Computed values

* hexagonal Co3Ge2Hf3Si (space group #174): PBEsol density of electronic states g(E) within roughly 0.2 eV on either side of the Fermi level 0.656 states/eV per atom, electron spin polarization in an energy window around EF 1.15 %, maximum site-projected spin moment 0.137 μ_B
* orthorhombic ordered Zr0.375Hf0.125Ti0.5Si (space group #25): r2SCAN density of electronic states g(E) within roughly 0.4 eV on either side of the Fermi level 0.506 states/eV per atom
* rhombohedral ordered LiTa0.5Nb0.5O3 (space group #148): PBEsol (remark: without LO-TO splitting) highest Γ-point phonon frequency 888 cm^-1
* orthorhombic ordered In0.5Ga0.5P0.75Sb0.25 (space group #38), -0.8% axial strain in the [100] direction: r2SCAN V/N 24.9 A^3/atom